DFT results

a C dangling bond (backed by three Si) near the interface of SiO2 on 4H-SiC(11-20) (0.9 Å into the 4H-SiC from interface 2) was studied in HISS (remark: one site in one model; shallow levels aren't counted), where its equilibrium defect charge at EF − EV = 0, referenced to the 4H-SiC valence band equals 0.00 e and its most stable charge state when EF lies at the CBM of 4H-SiC equals -1 e.